alpha-quartz SiO2, As(Si)–N(O) complex, -1 charge state, S = 1/2, symmetry close to C1; PBEsol on HSE06 geometries (remark: this charge is never the stable one); total arsenic spin population 0.35 electrons; total nitrogen spin population 0.11 electrons; total oxygen spin population 0.51 electrons; total silicon spin population 0.03 electrons